{"formula": "the aqueous oxidation of the Si-H bond of Si(BH3⁻)(SiH3)(OH)-H (a cluster model of silicon with boron) by peracetic acid", "case": "3 further explicit waters, etchant at 1 mol/L, one-step oxidation", "xc": "B3LYP-D4/C-PCM", "remark": "this method missed its lab check; B3LYP-D4 and ωB97M-V disagree, so the saddle may be misplaced", "Gibbs free energy increase at 25 °C between the two points that define the ωB97M-V barrier [kJ/mol]": 72.8}
{"formula": "the aqueous oxidation of the Si-Ge bond of Si(GeH3)2(OH)-GeH3 (a cluster model of SiGe) by peracetic acid", "case": "3 further explicit waters, etchant at 1 mol/L, multistep oxidation", "xc": "B3LYP-D4/C-PCM", "remark": "this method missed its lab check; ωB97M-V's barriers for Ge and SiGe are far above those from measured etch rates", "Gibbs free energy increase at 25 °C between the two points that define the ωB97M-V barrier [kJ/mol]": 78.3}
{"formula": "reaction of the silicon oxynitride model cluster SiF₃-OSi(NH₂)₃ with aqueous HF₂⁻ to break the Si–O bond", "case": "3 further explicit waters, etchant at 1 mol/L, associative path", "xc": "B3LYP-D4/C-PCM", "remark": "this method missed its lab check", "Gibbs free energy increase at 25 °C between the two points that define the ωB97M-V barrier [kJ/mol]": 67.3}
{"formula": "H₃PO₄-mediated Si–O bond scission in aqueous Si(OH)₃-OGa(OH)₂(H₂O) (a molecular model of gallium silicate)", "case": "3 further explicit waters, etchant at 1 mol/L, associative path", "xc": "B3LYP-D4/C-PCM", "remark": "this method missed its lab check; the metal has fewer neighbors than in many solids, so may react far more easily than its film; the metal may hold too few waters; forms with a further bridge, which can be much lower, were left out", "Gibbs free energy increase at 25 °C between the two points that define the ωB97M-V barrier [kJ/mol]": 69.5}
{"formula": "aqueous cleavage of the Si-Si bond of Si(BH3⁻)(SiH3)(OH)-SiH3 (a cluster model of silicon with boron) by HF2⁻", "case": "3 further explicit waters, etchant at 1 mol/L, direct path with no adduct", "xc": "B3LYP-D4/C-PCM", "remark": "this method missed its lab check; continuum solvation is poor at so high a charge", "Gibbs free energy increase at 25 °C between the two points that define the ωB97M-V barrier [kJ/mol]": 106.6}
{"formula": "aqueous cleavage of the Sc-N bond of Sc(OH)2(H2O)-NHSc(OH)2(H2O) (a cluster model of ScN) by H2O2 (keeping its O-O bond)", "case": "3 further explicit waters, etchant at 1 mol/L, a path on which the metal first binds the new group", "xc": "B3LYP-D4/C-PCM", "remark": "this method missed its lab check; the metal has fewer neighbors than in many solids, so may react far more easily than its film; the metal may hold too few waters; ωB97M-V's barriers on metals are below measured ones; forms with a further bridge, which can be much lower, were left out", "Gibbs free energy increase at 25 °C between the two points that define the ωB97M-V barrier [kJ/mol]": 55.0}
{"formula": "the aqueous cleavage of the Ge-Si bond of GeH2(SiH3)-SiH3 (a cluster model of SiGe) by NH2O⁻", "case": "3 further explicit waters, etchant at 1 mol/L, direct path with no adduct", "xc": "B3LYP-D4/C-PCM", "remark": "this method missed its lab check; ωB97M-V's barriers for Ge and SiGe are far above those from measured etch rates", "Gibbs free energy increase at 25 °C between the two points that define the ωB97M-V barrier [kJ/mol]": 137.9}
{"formula": "the aqueous cleavage of the Ge-H bond of Ge(GeH3)2(SiH3)-H (a cluster model of SiGe) by water", "case": "3 further explicit waters, in pure water, direct path with no adduct", "xc": "B3LYP-D4/C-PCM", "remark": "this method missed its lab check; ωB97M-V's barriers for Ge and SiGe are far above those from measured etch rates", "Gibbs free energy increase at 25 °C between the two points that define the ωB97M-V barrier [kJ/mol]": 197.0}